AlCu (space group Pmmn), +3.6% biaxial strain in the (010) plane, other dimensions held by DFT-PBE => lowest Γ-point phonon frequency excluding acoustic modes (imaginary reported as negative) 103.9 cm^-1
ordered InSb0.75As0.25 (space group P-43m, #215) by PET-MAD-S 1.6 (machine-learned potential) => formation energy from the elements -0.26 eV/atom
Ga2AlSbAs2 (space group P3m1, #156) by PET-OMat-S (machine-learned potential) (remark: without LO-TO splitting) => highest optical phonon frequency at Γ 320 cm^-1
Pb3HfNb2O9 (space group Cmmm, #65), +2.4% biaxial strain in the (001) plane by LAK => D(E) averaged from about 0.4 eV below to about 0.4 eV above EF 0.313 states/eV per atom
MnFePd (space group Cm, #8) by DFT-PBE => mean distance d_avg of the 12 nearest atoms from the Pd site 2.688 Å
diplatinum silicide (space group P6_3/mmc, #194) by DFT-PBE => D(E) averaged from about 0.2 eV below to about 0.2 eV above EF 0.423 states/eV per atom
CoCu (space group Cmmm, #65), at 10 GPa by r²SCAN+rVV10 => net spin moment 0.86 Bohr magnetons per atom
HgZnSSe (space group P3m1), -0.8% biaxial strain in the (0001) plane by DFT-PBEsol => a 4.012 Å, cell length c 13.57 Å, crystallographic density Dx 6.619 g cm⁻³, mean nearest-neighbor separation 2.441 Å, distance from mercury to the closest atom in its first coordination shell 2.504 Å, distance from Hg to its farthest first-shell neighbor 2.616 Å
ordered W0.25Mo0.75S2 (space group P-6m2, #187) by GFN1-xTB (tight binding) (remark: doubtful: it relaxed to a cell whose proportions differ from the given one's by over 8%) => C13 12.25 GPa, C33 82.43 GPa, C44 7.85 GPa, Poisson's ratio from the Hill-averaged bulk and shear moduli 0.291
TiWAlC (space group P-6m2, #187), P-6m2 order with 33% unlike pairs by DFT (LDA) => crystallographic density Dx 8.661 g cm⁻³, mean nearest-neighbor separation 2.254 Å
ordered Ga1.5Al0.5O3 (space group R3, #146), -0.8% biaxial strain in the (0001) plane by PET-OMAD-S (machine-learned potential) => V/N 9.3 A^3/atom
Pt2NCl (space group P-4m2, #115), +0.8% biaxial strain in the (001) plane by DFT-PBEsol => V/N 15.1 A^3/atom
CaMn2Pb2 (space group I4/mmm), spins alternating (100) planes by DFT-PBE => V/N 24.8 A^3/atom
TiMoSi4 (space group Amm2, #38) by PET-MAD-S 1.6 (machine-learned potential) => V/N 13.8 A^3/atom
InB2N3 (space group Cmcm, #63), at 4 GPa by r²SCAN+rVV10 => calculated band-gap energy 0.74 eV
BeGeS3 (space group R3m, #160), -2.4% biaxial strain in the (0001) plane by PBE+D3(BJ) => energy relative to the unstrained structure 17.81 meV/atom, average of the two in-plane principal stresses (tension taken as positive) -6.602 GPa
TiMoN2 (space group P-3m1, #164), on the lattice of HfMoN2 by DFT-r2SCAN => Fermi velocity averaged over the Fermi surface 3.677 10⁵ m/s
ordered Ge0.5Si0.5O2 (space group P6_3, #173) by PET-OMat-S (machine-learned potential) => V/N 17.0 A^3/atom
Mg2SSe (space group P-4m2), +2% biaxial strain in the (001) plane, other dimensions held by DFT-PBEsol => lowest Γ-point phonon frequency excluding acoustic modes (imaginary reported as negative) 104.3 cm^-1, ε∞ (isotropic average) 4.466, long-wavelength index of refraction (isotropic average) 2.113, linear birefringence (e-ray index minus o-ray index) -0.002
RuCo2PdSi8 (space group Pmmm, #47) by r²SCAN+rVV10 => V/N 13.7 A^3/atom
wurtzite-derived orthorhombic zinc tin nitride (space group Pna2_1, #33) by SevenNet-0 (machine-learned potential) => formation energy from the elements -0.01 eV/atom
Sr2TiSnO6 (space group P4/mmm, #123) by DFT (LDA) => crystallographic density Dx 5.915 g cm⁻³, mean nearest-neighbor separation 2.111 Å, a 5.573 Å, cell length c 3.958 Å, mean distance d_avg of the 12 nearest atoms from the Sr site 2.791 Å
HgZnS2 (space group Cm), +1.5% uniaxial strain along [010] by DFT-r2SCAN => calculated minimum direct band gap 0.919 eV
Fe6CoNi5 (space group P4/mmm, #123), +2% biaxial strain in the (001) plane by MACE-MPA-0 (machine-learned potential) => energy relative to the unstrained structure 5.678 meV/atom, average of the two in-plane principal stresses (tension taken as positive) 3.655 GPa